Computed values

isolated Mn adatom on clean wurtzite ZnO(10-10) by r2SCAN+rVV10 (remark: this method missed its lab check on barriers; the search for paths was incomplete; the adatom is metastable, as it's lower once it enters or rearranges the surface) -> hopping diffusion barrier E_hop along the lowest-barrier direction 0.139 eV, E_d (hopping, second easiest direction) 1.496 eV
a single Co adatom on monolayer WSe2 under 1.5% of biaxial tension by rev-vdW-DF2 (remark: the same calculation in r2SCAN+rVV10 missed its lab check on barriers; the adatom is metastable, as it's lower once it enters or rearranges the surface; it may sink or react before it hops) -> hopping diffusion barrier E_hop along the lowest-barrier direction 0.920 eV
single Pt adatom on θ-TaN(0001) where NH fills every position of the next N by RPBE (remark: the same calculation in r2SCAN+rVV10 missed its lab check on barriers; an idealized termination) -> hopping diffusion barrier E_hop along the lowest-barrier direction 0.356 eV
single oxygen atom on the (0001) face of zinc by RPBE (remark: the same calculation in r2SCAN+rVV10 missed its lab check on barriers) -> hopping diffusion barrier E_hop along the lowest-barrier direction 0.622 eV